Computed values

When RhRu₉ (space group P-6m2) is calculated with DFT (r2SCAN), the DOS near EF (about ±0.4 eV) is 0.841 states/eV per atom.

We ran HSE06+D3(BJ) on a CuAuLi₄Sb₂(11-20) slab (space group R3m) (11.3 Å thick film) and found that its calculated bandgap is 0.4 eV.